Computed values

Calculations on a 2D sheet of In1 S1 Sb1 Te2 (using the BiSbSTe2 cell parameters) with HSE06 hybrid DFT (remark: doubtful) yield an ionization potential (IP) of 6.0 eV.
Calculations on cubic C6 Co20 Mo1 W2 (Fm-3m, no. 225) with DFT (PBE) yield a formation energy from the elements of 0.1 eV per atom.
Calculations on orthorhombic Ba1 Se6 Sn2 Sr1 (Imm2, no. 44) with BLYP yield a formation energy from the elements of -1.0 eV per atom.
With DFT (PBE), we obtain for rhombohedral Cl1 Cs1 O3 (R3m, no. 160) (+1.5% (11-20) biaxial strain, out-of-plane dimension fixed) a calculated smallest valence-to-conduction band gap at the same k-point of 5.413 eV.
Calculations on Si2CGe (P3m1) (-1.5% biaxial strain in the (0001) plane) with DFT (PBE) yield an average DOS within approximately ±0.4 eV of the Fermi level of 0.210 states/eV per atom and a mean in-plane stress σ_∥ (positive = tensile) of -3.505 GPa.
Calculations on orthorhombic Bi1 Li2 S4 Sb1 (Pmma, no. 51) with DFT-LDA yield a formation energy from the elements of -0.8 eV per atom.
Calculations on 1T'-TaTe2 (-3% strain applied along the [100] axis) with DFT-LDA yield an average DOS within approximately ±0.2 eV of the Fermi level of 0.362 states/eV per atom.
With DFT (PBEsol), we obtain for normal spinel MgIn2O4 a calculated smallest valence-to-conduction band gap at the same k-point of 1.901 eV.
Calculations on orthorhombic As2 In3 P1 (C222, no. 21) with BLYP (remark: doubtful: it includes the strain energy of another functional's geometry) yield a relative energy E_rel (reference: I-4m2 ordering) of -0.374 meV atom⁻¹.
Calculations on tetragonal Cd4 Mg1 Te5 (I-4m2, no. 119) with PET-OMat-S (machine-learned potential) yield a mean atomic volume of 36 A^3/atom.
With DFT (PBE), we obtain for hexagonal Mg2Ni (at 5 GPa) an average DOS within approximately ±0.4 eV of the Fermi level of 0.479 states/eV per atom.
Calculations on orthorhombic Nb1 Re1 S8 V1 W1 (Pmm2, no. 25) with r2SCAN+D3(BJ) yield a formation energy from the elements of -0.9 eV per atom.
With DFT (PBEsol), we obtain for orthorhombic Hf2 Y1 Zr1 (Pmm2, no. 25) a mean atomic volume of 24 A^3/atom.
Calculations on orthorhombic O4 Ti1 Zr1 (Pmma, no. 51) (+1.5% strain along [010], no Poisson relaxation) with DFT (PBEsol) yield a ⟨d_NN⟩ of 1.992 Å, a minimum first-shell distance around Zr of 2.038 Å and a maximum first-shell Zr–neighbour separation r_max of 2.198 Å.
Calculations on L12 Fe3Ni (Pm-3m) with DFT (PBE) yield a magnetic moment of 1.7 μB per atom.
With r2SCAN meta-GGA, we obtain for tetragonal Ga2 Pd2 Sm1 (I4/mmm, no. 139) (-2.4% strain applied along the [100] axis) (remark: doubtful: the cells may be in different spin or electronic states, so their differences needn't come from the stated change) an average DOS within approximately ±0.2 eV of the Fermi level of 1.059 states/eV per atom, a spin polarization near E_F of 49.04 % and a maximum local spin moment of 5.361 μ_B.
Calculations on orthorhombic Ca1 O3 Zr1 (Pnma, no. 62) (using the CrZrO3 cell parameters) with DFT-LDA yield a calculated VBM–CBM gap of 3.5 eV.
With DFT (PBEsol), we obtain for pyrite-type CdSe2 ((001) biaxial strain, ε = +1%) a mean atomic volume of 24 A^3/atom.
Calculations on R8 Si (R-3, no. 148) with spline MEAM (force field) (remark: doubtful: this method may have relaxed the cell to another structure than the given one) yield a transverse acoustic velocity v_T in polycrystalline form of 6.282 km/s and a Debye temperature from elastic wave velocities of 810.2 K. Experimentally, Si (Fd-3m) has a transverse speed of sound of 5.41 km/s and a Debye temperature of 647 K (calorimetric, low-temperature limit, T to 0 K).
With rSCAN, we obtain for cubic Ba1 O6 Sr1 Ta2 (Fm-3m, no. 225) a calculated VBM–CBM gap of 0.0 eV.
With r2SCAN meta-GGA, we obtain for tetragonal Bi1 O8 V2 Y1 (I-4, no. 82) a hole effective mass m_h* harmonically averaged over directions of 1.512 m₀.
With DFT (PBEsol), we obtain for orthorhombic Cu2 Ni1 Sn1 (Amm2, no. 38) (+2.25% strain along [100], no Poisson relaxation) a ⟨d_NN⟩ of 2.573 Å, a minimum first-shell distance around Cu of 2.518 Å and a maximum first-shell Cu–neighbour separation r_max of 2.912 Å.
With GFN1-xTB (tight binding), we obtain for monoclinic Hf1 O8 Ti3 (P2/m, no. 10) ((100) biaxial strain, ε = -0.5%) a CBM effective mass of 1.42 m₀.
With r2SCAN meta-GGA, we obtain for orthorhombic Hf1 Se8 Ti2 Zr1 (C222, no. 21) ((010) biaxial strain, ε = -0.75%) a mean atomic volume of 25 A^3/atom.
Calculations on h-BN (P6_3/mmc, no. 194) (shear strain of +0.75% between the [11-20] and [1-100] directions) with rev-vdW-DF2 yield a ⟨d_NN⟩ of 1.446 Å, a minimum first-shell distance around N of 1.446 Å and a maximum first-shell N–neighbour separation r_max of 1.452 Å.
With DFT (PBE), we obtain for TiCo6Ge6 (P6/mmm) (-2% biaxial strain in the (11-20) plane) a mean atomic volume of 13 A^3/atom.
With DFT (PBE), we obtain for rhombohedral C2 Hf1 Ti1 (R-3m, no. 166) a mass density of 9.082 g/cc, a ⟨d_NN⟩ of 2.235 Å, an a-axis lattice constant of 3.192 Å, a c of 15.56 Å and a mean bond length between the Ti site and its 6 nearest neighbours of 2.215 Å.
Calculations on Sr2TiCrO6 (P4/mmm) (-0.75% biaxial strain in the (001) plane) with PET-OMat-S (machine-learned potential) yield a strain energy per atom of 1.135 meV atom⁻¹ and a mean in-plane stress σ_∥ (positive = tensile) of -2.095 GPa.
With DFT (PBE), we obtain for trigonal Al1 As3 In2 (P3m1, no. 156) a mean atomic volume of 27 A^3/atom.
With DFT (PBEsol), we obtain for ScAlN2 (I41/amd) a mean atomic volume of 10 A^3/atom.
With r2SCAN meta-GGA, we obtain for ZnGeN2 (Ima2) (remark: doubtful) a formation energy from the elements of 0.1 eV per atom.
With MACE-MPA-0 (machine-learned potential), we obtain for Pt5CoSi2Ge (Pm) a mean atomic volume of 15 A^3/atom.